First-principles data

4H-silicon carbide, sulfur substitutional on carbon next to a nitrogen interstitial, 4H polytype, charge 0, spin 1/2, on the hexagonal site of C, about C1 symmetry, nucleus: C with 4 Si at 1.84 to 1.90 Å, 1.88 Å from the atom with the most spin / HSE06 (remark: this charge is never the stable one) / smallest-magnitude principal value of the ¹³C hyperfine tensor: 58.8 MHz / intermediate-magnitude principal value of the ¹³C hyperfine tensor: 59.3 MHz / largest-magnitude principal value of the ¹³C hyperfine tensor: 67.8 MHz / core polarisation term of the ¹³C isotropic HFCC: -1.33 MHz
C (carbon) [Fd-3m], ruthenium at a substitutional site, charge -1, spin 1/2, about C3v symmetry, nucleus: C with 4 C at 1.52 to 1.55 Å, 3.8 Å from the atom with the most spin, mean of 3 alike / HSE06 / smallest-magnitude principal value of the ¹³C hyperfine tensor: 40.9 MHz / intermediate-magnitude principal value of the ¹³C hyperfine tensor: 41.2 MHz / largest-magnitude principal value of the ¹³C hyperfine tensor: 47.6 MHz / core polarisation term of the ¹³C isotropic HFCC: -1.33 MHz